Computed values

Task: estimate the DFT-r2SCAN result for SrZrP₂O₈ in C2/m.
Answer: lowest Γ-point phonon frequency excluding acoustic modes (imaginary reported as negative) -38.12 1/cm, ε∞ (isotropic average) 2.900 and polarization-averaged long-wavelength refractive index 1.703

Task: estimate the LDA+SOC result for Li₂TlPO₄ in I4̄2m.
Answer: lowest Γ-point phonon frequency excluding acoustic modes (imaginary reported as negative) 64.33 1/cm